First-principles data

Calculations on LiSr₃Ni₂N₃ (lithium strontium nickel nitride) (Cccm, no. 66) with r2SCAN meta-GGA yield a K0 of 77 GPa.

Calculations on the Y-Co-Ru compound YCoRu (Imma, no. 74) with r2SCAN meta-GGA yield a K0 of 134 GPa.